Calculated properties

| compound | theory | remark | result |
|---|---|---|---|
| glassy La2O3-Ga2O3 (40 mol% Ga2O3, balance La2O3) | r2SCAN with HSE06's shift | a learned potential made the glass | calculated optical band gap Eg from the Tauc plot 4.53 eV; index of refraction at 633 nm 1.996 |
| glassy Al2O3-La2O3 (45 mol% La2O3, balance Al2O3) | r2SCAN with HSE06's shift | a learned potential made the glass | calculated optical band gap Eg from the Tauc plot 5.70 eV; index of refraction at 633 nm 1.866 |
| glassy Se60Ge31Te9 | r2SCAN with HSE06's shift | a learned potential made the glass; this method failed a lab check: Tauc gap, between like materials | calculated optical band gap Eg from the Tauc plot 1.41 eV |
| glassy Bi2O3-HfO2-TiO2-TeO2 (molar ratio 40.8:25.4:7:26.8) | r2SCAN with HSE06's shift | a learned potential made the glass | calculated optical band gap Eg from the Tauc plot 3.39 eV; index of refraction at 633 nm 2.294 |
| glassy S43As34Se23 | r2SCAN with HSE06's shift | a learned potential made the glass; this method failed a lab check: Tauc gap, between like materials | calculated optical band gap Eg from the Tauc plot 1.91 eV |
| glassy HfO2-Al2O3-ZrO2 (molar ratio 52.8:22.7:24.5) | r2SCAN with HSE06's shift | a learned potential made the glass | calculated optical band gap Eg from the Tauc plot 5.46 eV; index of refraction at 633 nm 1.980 |
| glassy Zr0.9Hf0.1O2 | r2SCAN with HSE06's shift | a learned potential made the glass | calculated optical band gap Eg from the Tauc plot 5.12 eV; index of refraction at 633 nm 2.216 |
| glassy Te61Ge22In17 | r2SCAN with HSE06's shift | a learned potential made the glass; this method failed a lab check: Tauc gap, between like materials | calculated optical band gap Eg from the Tauc plot 0.533 eV |
| glassy PbO-GeO2-TeO2 (molar ratio 48:17:35) | r2SCAN with HSE06's shift | a learned potential made the glass | calculated optical band gap Eg from the Tauc plot 3.56 eV; index of refraction at 633 nm 2.139 |
| glassy HfO2-Al2O3-ZrO2 (molar ratio 80.9:6.4:12.8) | r2SCAN with HSE06's shift | a learned potential made the glass | calculated optical band gap Eg from the Tauc plot 5.40 eV; index of refraction at 633 nm 2.085 |
| amorphous Ge10Te77Se13 | r2SCAN with HSE06's shift | a learned potential made the glass; this method failed a lab check: Tauc gap, between like materials | calculated optical band gap Eg from the Tauc plot 0.633 eV |
| amorphous Al77Hf17Sr6 oxide | r2SCAN with HSE06's shift | a learned potential made the glass | calculated optical band gap Eg from the Tauc plot 5.99 eV; index of refraction at 633 nm 1.765 |
| glassy ZrO2-Ta2O5-HfO2 (molar ratio 53.6:19:27.4) | r2SCAN with HSE06's shift | a learned potential made the glass | calculated optical band gap Eg from the Tauc plot 4.82 eV; index of refraction at 633 nm 2.138 |
| glassy As39Te31Sb17In13 | r2SCAN with HSE06's shift | a learned potential made the glass; this method failed a lab check: Tauc gap, between like materials | calculated optical band gap Eg from the Tauc plot 0.437 eV |
| glassy Al2O3-HfO2 (molar ratio 83.5:16.5) | r2SCAN with HSE06's shift | a learned potential made the glass | calculated optical band gap Eg from the Tauc plot 6.01 eV; index of refraction at 633 nm 1.724 |
| amorphous Hf50Si34Zr16 oxide | r2SCAN with HSE06's shift | a learned potential made the glass | calculated optical band gap Eg from the Tauc plot 5.67 eV; index of refraction at 633 nm 1.886 |
| glassy La2O3-Y2O3 (37 mol% Y2O3, balance La2O3) | r2SCAN with HSE06's shift | a learned potential made the glass | calculated optical band gap Eg from the Tauc plot 5.01 eV; index of refraction at 633 nm 2.039 |
| amorphous Hf62Si25Zr13 oxide | r2SCAN with HSE06's shift | a learned potential made the glass | calculated optical band gap Eg from the Tauc plot 5.54 eV; index of refraction at 633 nm 1.934 |
| glassy Te44Ge32As24 | r2SCAN with HSE06's shift | a learned potential made the glass; this method failed a lab check: Tauc gap, between like materials | calculated optical band gap Eg from the Tauc plot 0.524 eV |
| glassy ZrO2-TiO2-HfO2 (31 mol% TiO2 and 27 mol% HfO2, balance ZrO2) | r2SCAN with HSE06's shift | a learned potential made the glass | calculated optical band gap Eg from the Tauc plot 4.40 eV; index of refraction at 633 nm 2.201 |
| glassy Hf0.64Sc0.28Al0.08O1.28N0.36 | r2SCAN with HSE06's shift | a learned potential made the glass | calculated optical band gap Eg from the Tauc plot 3.93 eV; index of refraction at 633 nm 2.225 |
| glassy Te51Ge26Si23 | r2SCAN with HSE06's shift | a learned potential made the glass; this method failed a lab check: Tauc gap, between like materials | calculated optical band gap Eg from the Tauc plot 0.801 eV |
| glassy ZrO2-HfO2-Sc2O3-Ta2O5 (molar ratio 67.1:17.3:8.1:7.5) | r2SCAN with HSE06's shift | a learned potential made the glass | calculated optical band gap Eg from the Tauc plot 4.94 eV; index of refraction at 633 nm 2.174 |
| glassy ZnO-SiO2-B2O3 (molar ratio 41.7:39.3:19) | r2SCAN with HSE06's shift | a learned potential made the glass | calculated optical band gap Eg from the Tauc plot 4.87 eV; index of refraction at 633 nm 1.601 |
| glassy In2O3-SiO2-WO3 (molar ratio 70.9:17.1:12) | r2SCAN with HSE06's shift | a learned potential made the glass | calculated optical band gap Eg from the Tauc plot 2.93 eV; index of refraction at 633 nm 2.060 |
| glassy Ge46S22Se19Te13 | r2SCAN with HSE06's shift | a learned potential made the glass; this method failed a lab check: Tauc gap, between like materials | calculated optical band gap Eg from the Tauc plot 0.880 eV |
| glassy As48Se38Ga14 | r2SCAN with HSE06's shift | a learned potential made the glass; this method failed a lab check: Tauc gap, between like materials | calculated optical band gap Eg from the Tauc plot 1.15 eV |
| glassy Si0.64Ca0.36O1.02N0.42 | r2SCAN with HSE06's shift | a learned potential made the glass | calculated optical band gap Eg from the Tauc plot 5.46 eV; index of refraction at 633 nm 1.726 |
| amorphous Hf67Al33 oxynitride with 14% N | r2SCAN with HSE06's shift | a learned potential made the glass | calculated optical band gap Eg from the Tauc plot 4.41 eV; index of refraction at 633 nm 2.077 |
| glassy Se41Ge23Sb18Te18 | r2SCAN with HSE06's shift | a learned potential made the glass; this method failed a lab check: Tauc gap, between like materials | calculated optical band gap Eg from the Tauc plot 1.08 eV |
| glassy Ta2O5-GeO2 (molar ratio 37:63) | r2SCAN with HSE06's shift | a learned potential made the glass | calculated optical band gap Eg from the Tauc plot 5.03 eV; index of refraction at 633 nm 1.900 |
| glassy Al0.37Zr0.35La0.28O0.69N0.66 | r2SCAN with HSE06's shift | a learned potential made the glass | calculated optical band gap Eg from the Tauc plot 3.32 eV; index of refraction at 633 nm 2.309 |